Formula, Space group, Theory, Remark, Energy of mixing from HfZrO4 and HfTiO4 in the Pban structure [meV/atom]
Hf2ZrTiO8, P-42m, MACE-MPA-0 (machine-learned potential), doubtful: the cell and its end members may not have kept one structure, -11.14